Compound, Space group, Theory, Result
K2TiGeSe4, I-42m, r2SCAN, density 3.75 g cm⁻³; energy above the convex hull of competing phases 67 meV per atom; E_coh per atom 3.66 eV atom⁻¹
Y2SBr2, R-3m, r2SCAN+rVV10, formation enthalpy -2.13 eV atom⁻¹